Computed values

Q: What does HSE06 give for BaSr2I6 in R-3m?
A: The theoretical band gap is 4.3 eV.

Task: estimate the DD-PBE0 result for CsSrH2F in P4/mmm (on the lattice of CsCaH2F).
Answer: theoretical band gap 4.8 eV

Task: estimate the SG4 result for hexagonal close-packed palladium.
Answer: theoretical band gap 0.0 eV
In the lab, Pd (phase not stated) shows a band gap of 0 eV (a metal, no gap).

Q: What does DD-RSH-CAM give for Ba<sub>2</sub>CaSeO<sub>6</sub> in Fm-3m?
A: The theoretical band gap is 6.0 eV.